Task: estimate the DFT-PBEsol result for a neutral cobalt vacancy (V_{Co}) (4-fold site) in Zr4Co7Ge6 (space group #229) (34-atom cell, from the pure elements).
Answer: defect formation energy 1.78 eV

Task: estimate the DFT-PBEsol result for neutral antisite ruthenium on the platinum sublattice (Ru_{Pt}) in Ru2PtAg (space group #8) (36-atom cell, from the pure elements).
Answer: defect formation energy 0.57 eV

Task: estimate the DFT-PBEsol result for a neutral Ge vacancy (site 1 of 2) in YGe2TaO8 (space group I-4m2) (36-atom cell, from the pure elements).
Answer: defect formation energy 10.78 eV

Task: estimate the SevenNet-l3i5 (machine-learned potential) result for a neutral nitrogen vacancy (V_{N}) (next to 3 In and 3 Sc) in ScIn2AlN4 (space group #166) (32-atom cell, from the pure elements).
Answer: defect formation energy 2.09 eV

Q: What does hybrid DFT (HSE06) give for neutral antisite palladium on the platinum sublattice (Pd_{Pt}) (site 5 of 5) in RuPt14Pd (space group #123) (32-atom cell, from the pure elements) (remark: doubtful: it includes the strain energy of another functional's geometry)?
A: The defect formation energy is -0.03 eV.

Q: What does DFT-PBEsol give for a neutral O interstitial in CaAuBi2 (space group P4/nmm) (32-atom cell, from the pure elements)?
A: The defect formation energy is -1.96 eV.

Q: What does SCAN+rVV10 give for a neutral Zr vacancy (site 2 of 2) in Zr2Ti2CrN5 (space group R3m) (40-atom cell, from the pure elements) (remark: doubtful: it includes the strain energy of another functional's geometry)?
A: The defect formation energy is 2.75 eV.

Q: What does DFT (r2SCAN) give for a neutral bismuth vacancy (V_{Bi}) in Y5Bi4S (space group #87) (30-atom cell, from the pure elements)?
A: The defect formation energy is 3.27 eV.